Within rev-vdW-DF2, a substitutional Ag impurity at the In site (Ag(In)) in InTa₃ in Pm3̄n (1/8 substitution) (remark: doubtful: it includes the strain energy of another functional's geometry) is found to have a ΔE_sub of 0.6 eV. A substitutional Bi impurity at the Sn site (Bi(Sn)) in In₂O₈SnTe in Cmmm (1/4 substitution) was studied in MS0 (remark: doubtful: it includes the strain energy of another functional's geometry), where its ΔE_sub equals 2.8 eV. A substitutional Li impurity at the Zn site (Li(Zn)) in KSbZn in P6̄m2 (1/8 substitution) was studied in r2SCAN, where its ΔE_sub equals 0.0 eV. A substitutional S impurity at the O site (S(O)) in Cu₂La₄O in I4/mmm (1/5 substitution) was studied in SevenNet-0 (machine-learned potential), where its ΔE_sub equals 3.1 eV. Within r²SCAN+rVV10+SOC, a substitutional Cd impurity at the In site (Cd(In)) (site 2 of 2) in AlAs₆Ga₂In₃ in P2 (1/6 substitution) (remark: doubtful: it includes the strain energy of another functional's geometry) is found to have a ΔE_sub of 1.0 eV. Within r²SCAN+D3(BJ), a substitutional Hg impurity at the Ga site (Hg(Ga)) (site 1 of 6) in ordered GaTe₀.₅S₀.₅ in Cm (1/18 substitution) is found to have a ΔE_sub of 1.6 eV. A substitutional Sn impurity at the Zn site (Sn(Zn)) in zinc telluride (1/16 substitution) was studied in SevenNet-l3i5 (machine-learned potential), where its ΔE_sub equals 0.9 eV. Within MACE-MPA-0+D3(BJ) (machine-learned potential), a substitutional Ag impurity at the Mg site (Ag(Mg)) in ordered Mg₀.₅Hg₀.₅Te in P3m1 (1/9 substitution) is found to have a ΔE_sub of 1.8 eV.